First-principles data

compound, symmetry, system, method, remark, result
tetragonal dizirconium silicide, I4/mcm, rearranged defect that started as C on the Zr site, GGA-PBEsol, not checked against measurements; a host atom left its site as it relaxed, "relative formation energy of C (most stable site = 0) under extreme Zr-rich conditions, at which a native defect forms at no energy cost 5.59 eV; relative formation energy of C (most stable site = 0) under extreme Si-rich conditions, at which a native defect forms at no energy cost 2.17 eV; E_f − E_f,min for C sites at mid-range chemical potentials 3.08 eV"
homogeneous gas-phase protolytic reaction between MoF6 and CH3SH producing Mo(CH3S)F5 and HF, -, -, ωB97X-D3(BJ), -, first reactant's reacting Mo–F bond length 1.82 Å; Mayer bond order of the reacting Mo-F bond in the first reactant 0.97; net charge on the Mo atom in reactant 1 by Hirshfeld partitioning 1.15 e; d(H–S) of the reacting bond in the second reactant 1.34 Å; Mayer bond order (MBO) of the reactive H–S bond in the second reactant 0.98
bare RuO2(110), -, "reaction H2 → H* + H* (dissociative adsorption), 1.18 nm² cell", r2SCAN+rVV10, not checked against measurements; r2SCAN+rVV10's magnetism here may be an artefact, "precursor-state adsorption energy before reaction (negative = bound) -0.50 eV; reaction energy from separated reactants to product -1.10 eV; energy of the product at the best site found, relative to the separated reactants -2.30 eV"
W monomer at a close-packed step on Rh(100), -, -, GGA-PBEsol, "the same calculation in r2SCAN+rVV10 missed its lab check on metal adatoms; one such structure, met by chance", adsorption energy vs. the gas-phase atom in the incorporated or restructured geometry -8.951 eV
hydroxylated m-HfO2(001) with 7.6 bridging OH/nm², -, "band of the antisymmetric Hf-O stretch of OH bonded to two Hf (mixed with the bend of OH bonded to two Hf; one mode per cell) at the reacting site after the step O-H* + (O)2HfCl2* → (O)3HfCl* + HCl (earlier: HfCl4 binds at O-H and loses Cl as HCl, then the grafted group loses Cl as HCl to another O-H; one surface proton had also moved), cell area 1.1 nm²", rev-vdW-DF2, "not checked against measurements; the product may have lower forms; less sure, as it couples to atoms that were held", IR intensity per cell from the dynamic dipole normal to the surface 7.7 km/mol
InGaZnO4 in the amorphous phase, -, "In atom (bonded to 5 O; 3.90 Å from the defect) at an O vacancy holding two H (charge 0; as one H on metal and a hydroxyl; the missing O was bonded to 3 In; nearest metals In at 2.0 Å, In at 2.2 Å, In at 2.3 Å, Zn at 3.0 Å and In at 3.2 Å)", r2SCAN meta-GGA, "such values missed their lab check, which had only other elements; a learned potential made the glass; includes a lasting rearrangement of the glass; the sign means little, as η is near 1", C_Q (e²qQ/h) of ¹¹⁵In 272 MHz; electric-field-gradient (EFG) asymmetry η 0.92
orthorhombic titanium disilicide, Cmcm, "substitutional rhodium on the silicon site, lowest-energy inequivalent site", optB86b-vdW on r2SCAN geometries, not checked against measurements, "defect formation energy of dissolved Rh, chemical potentials fixed by bulk Rh and bulk Si -0.69 eV"
HZO, Cmmm, substitutional beryllium on the hafnium site, DD-RSH-CAM, this charge state isn't settled, "shortest Be–O bond length, q = +2 1.58 Å; magnitude of the Be displacement from its lattice site for defect charge +2 0.85 Å; shortest Be–O bond length, q = +1 1.57 Å; magnitude of the Be displacement from its lattice site for defect charge +1 1.21 Å; shortest Be–O bond length, q = -2 1.59 Å; magnitude of the Be displacement from its lattice site for defect charge -2 1.08 Å"